orthorhombic HoCoSi [#62], (201)-oriented surface | r2SCAN | surface energy: 1.6 J/m²
orthorhombic Zn2BeO3 [#44], (100)-oriented surface | r2SCAN | surface energy: 1.0 J/m²
orthorhombic BaLaTi2O5N [#26], (100)-oriented surface | r2SCAN | surface energy: 0.9 J/m²
trigonal PbGe2O6 [#162], (11-21)-oriented surface | r2SCAN | surface energy: 1.4 J/m²
NbCoSn [F-43m], (331) surface, no spin | r2SCAN (remark: may be polar) | surface energy: 2.4 J/m²
AcRhSi3 [C2/m], (11-2) surface | r2SCAN | surface energy: 1.1 J/m²
monoclinic BeZnSi2As4 [#7], (101)-oriented surface | r2SCAN | surface energy: 0.8 J/m²
orthorhombic GeS2 [#43], (111)-oriented surface | r2SCAN | surface energy: 0.2 J/m²
Mg2Cu [Fddd], (115) surface | r2SCAN | surface energy: 1.1 J/m²
Tm3AlO6 [P21/c], (112) surface | r2SCAN | surface energy: 1.3 J/m²
WPt2 [Immm], (013) surface | r2SCAN | surface energy: 2.5 J/m²
Ca4ScGaAl2O10 [P21/c], (010) surface | r2SCAN | surface energy: 1.4 J/m²
orthorhombic Li2CuO2 [#71], (101)-oriented surface | r²SCAN+U | surface energy: 0.6 J/m²
monoclinic (SF6)(F2) [#12], (201)-oriented surface | r²SCAN+rVV10 | surface energy: 0.1 J/m²
rhombohedral InAlO3 [#160], (01-12)-oriented surface | r2SCAN (remark: may be polar) | surface energy: 1.7 J/m²
forsterite (Mg2SiO4) [Pnma], (121) surface | r2SCAN | surface energy: 1.5 J/m²